DD-RSH-CAM run on TiSiO₄ (I-4m2), at the lattice parameters of TiGeO₄ finished: computed minimum vertical band gap = 5.128 eV
HSE06 run on AuInTe₂ (P1), +0.8% biaxial strain parallel to (001) finished: computed minimum vertical band gap = 1.635 eV, energy difference ΔE with respect to the unstrained lattice = 0.696 meV/atom, average in-plane normal stress (+ tensile, − compressive) = 0.411 GPa
r2SCAN run on Sn₂AsTe (R-3m) finished: phonon-limited basal-plane resistivity at 300 K = 39.03 uOhm cm, ρc (phonon-limited, 300 K) = 50.67 uOhm cm, λep = 1.353, electron MFP at 300 K = 2.866 nm
r2SCAN run on Si₃C (P3m1), at a pressure of 9 GPa (remark: doubtful: the cell's symmetry or starting geometry may have kept it from a lower structure) finished: relative change in volume ΔV/V0 = -12.10 %
SevenNet-l3i5 (machine-learned potential) run on LaYO₃ (P2/m) finished: volume per atom = 15.3 Å³/atom
HSE12s run on alpha-B finished: softest optical mode frequency at q = 0 (negative if unstable) = 510.8 cm⁻¹
HSE12s run on LaZrCo₂ (P4/mmm) (remark: without LO-TO splitting) finished: highest optical phonon frequency at Γ = 211 cm⁻¹
PET-MAD-S 1.6+D3(BJ) (machine-learned potential) run on double perovskite Cs₂NaLuBr₆ finished: volume per atom = 34.4 Å³/atom